Computed values

Compound	Symmetry	Case	Functional	Remark	Result
zincblende SiGe	-	C_Si-V_Ge associate, chemically ordered alloy, total spin moment of 1 μ_B in the -1 charge state and 0 μ_B in the -2 charge state	DD-r2SCAN	the same atoms are lower as another defect; from an extrapolated curve; such barriers missed their lab check, and real ones can be far lower	classical activation energy for hole capture at charge -2, from the CC diagram 0.72 eV
monoclinic HfO2	P21/c	Al on Hf's site next to Al on Hf's site, net spin 1 μB at charge +1 and 0 μB at charge 0	DFT (r2SCAN)	the same atoms are lower as another defect; the host also self-traps holes; from an extrapolated curve; such barriers missed their lab check, and real ones can be far lower	classical activation energy for hole capture at charge 0, from the CC diagram 0.18 eV; Marcus hole-capture barrier, q = 0 0.20 eV
ZnO	-	N_O-V_Zn associate, total spin moment of 2 μB in the -1 charge state and 1 μB in the -2 charge state	HISS	one charge is never the lowest (negative U); such barriers missed their lab check, and real ones can be far lower	classical e⁻ capture barrier (CCD curve crossing, q_initial = -1) 0.01 eV; Marcus electron-capture barrier, q = -1 0.04 eV; Marcus hole-capture barrier, q = -2 0.19 eV
β-Ga2O3	C2/m	S_O-V_Ga associate, occupying the Ga(4 O, mean 1.84 Å) and O(4 Ga, mean 2.01 Å) sites, net magnetization 1 μB in charge state +2 and 0 μB in charge state +1, metastable configuration in charge states +2 and +1	hybrid DFT (HSE06)	it has rearranged away from the named sites; one charge is never the lowest (negative U); the same atoms are lower as another defect; from an extrapolated curve; such barriers missed their lab check, and real ones can be far lower	classical e⁻ capture barrier (CCD curve crossing, q_initial = +2) 0.26 eV
GaN	-	Li_Ga-Mg_Ga associate, total spin moment of 2 μB in the +1 charge state and 1 μB in the 0 charge state	hybrid DFT (HSE06)	the same atoms are lower as another defect; such barriers missed their lab check, and real ones can be far lower	classical e⁻ capture barrier (CCD curve crossing, q_initial = +1) 0.68 eV
HfZrO4	Pc	Au on Hf's site, net spin 1 μB at charge -2 and 0 μB at charge -3	DD-r2SCAN	it has rearranged away from the named sites; one vibration describes it poorly; the host also self-traps holes; such barriers missed their lab check, and real ones can be far lower	classical activation energy for hole capture at charge -3, from the CC diagram 2.16 eV; Marcus hole-capture barrier, q = -3 0.69 eV
InGaZnO4	P2/m	Mg_Zn-V_In associate, cation-ordered structure, In site coordinated by 6 O, average distance 2.19 Å, total magnetic moment 1 μB for q = -2 and 0 μB for q = -3	DD-r2SCAN	the same atoms are lower as another defect; the pair isn't bound at some charges; such barriers missed their lab check, and real ones can be far lower	classical e⁻ capture barrier (CCD curve crossing, q_initial = -2) 0.06 eV; Marcus electron-capture barrier, q = -2 0.07 eV; Marcus hole-capture barrier, q = -3 0.15 eV
bixbyite In2O3	Ia-3	Ca_In defect, In site, CN = 6 (O), d_avg = 2.18 Å, M = 2 μB (q = +1), 1 μB (q = 0)	hybrid DFT (HSE06)	the same atoms are lower as another defect; from an extrapolated curve; such barriers missed their lab check, and real ones can be far lower	classical e⁻ capture barrier (CCD curve crossing, q_initial = +1) 0.18 eV; Marcus electron-capture barrier, q = +1 0.36 eV
hexagonal La2O3	-	C_O defect, net magnetization 1 μB (q = +3), 2 μB (q = +2), metastable geometry for q = +3	DD-r2SCAN	one charge is never the lowest (negative U); such barriers missed their lab check, and real ones can be far lower	classical e⁻ capture barrier (CCD curve crossing, q_initial = +3) 1.49 eV; Marcus electron-capture barrier, q = +3 1.22 eV
rutile SnO2	P4_2/mnm	Cu_Sn defect, total spin moment of 3 μB in the 0 charge state and 2 μB in the -1 charge state	hybrid DFT (HSE06)	the spin is unsure; such barriers missed their lab check, and real ones can be far lower	classical e⁻ capture barrier (CCD curve crossing, q_initial = 0) 0.22 eV
zinc-blende GaAs	F-43m	C on As's site next to a vacancy of As, net spin 1 μB at charge -1 and 0 μB at charge -2	DFT (r2SCAN)	one charge is never the lowest (negative U); the pair isn't bound at some charges; one vibration describes it poorly; the carrier changes its orbital on the way; such barriers missed their lab check, and real ones can be far lower	classical e⁻ capture barrier (CCD curve crossing, q_initial = -1) 0.17 eV; Marcus electron-capture barrier, q = -1 0.11 eV; Marcus hole-capture barrier, q = -2 0.10 eV
cubic Y2O3	-	Co_Y defect, 6-fold O-coordinated Y site, mean distance 2.28 Å, total magnetic moment 6 μB for q = +2 and 5 μB for q = +1, metastable configuration for q = +1	DD-r2SCAN	the same atoms are lower as another defect; the spin is unsure; a lower electronic state was found; the host also self-traps holes; from an extrapolated curve; such barriers missed their lab check, and real ones can be far lower	classical activation energy for hole capture at charge +1, from the CC diagram 0.01 eV
ZrSiO4	I4_1/amd	N_O defect, total spin moment of 1 μB in the 0 charge state and 0 μB in the -1 charge state	HISS	such barriers missed their lab check, and real ones can be far lower	classical e⁻ capture barrier (CCD curve crossing, q_initial = 0) 1.73 eV; Marcus electron-capture barrier, q = 0 1.47 eV; classical activation energy for hole capture at charge -1, from the CC diagram 0.66 eV; Marcus hole-capture barrier, q = -1 0.66 eV
α-quartz SiO2	P3221	B on Si's site next to interstitial Cu, net spin 1 μB at charge -1 and 0 μB at charge -2, in a metastable form at charge -2	hybrid DFT (HSE06)	one charge is never the lowest (negative U); such barriers missed their lab check, and real ones can be far lower	classical e⁻ capture barrier (CCD curve crossing, q_initial = -1) 0.01 eV; Marcus electron-capture barrier, q = -1 0.01 eV
4H-SiC	-	N_C-N_i associate, k-type C site, M = 1 μB (q = +1), M = 0 μB (q = 0), metastable structure at q = 0	DD-r2SCAN	it has rearranged away from the named sites; the carrier changes its orbital on the way; from an extrapolated curve; such barriers missed their lab check, and real ones can be far lower	classical activation energy for hole capture at charge 0, from the CC diagram 0.02 eV
wurtzite AlN	P63mc	P on Al's site, net spin 1 μB at charge +1 and 0 μB at charge 0, in a metastable form at charge 0	DFT (r2SCAN)	one charge is never the lowest (negative U); the carrier changes its orbital on the way; one vibration describes it poorly; from an extrapolated curve; such barriers missed their lab check, and real ones can be far lower	classical e⁻ capture barrier (CCD curve crossing, q_initial = +1) 0.02 eV; classical activation energy for hole capture at charge 0, from the CC diagram 0.29 eV